First-principles data

Ni2PAs (space group Amm2)
functional: GGA-PBE
volume per atom: 13.7 Å³/atom

Zr2FeKO6 (space group Amm2, no. 38)
functional: GGA-PBEsol
remark: not the ground state
volume per atom: 14.0 Å³/atom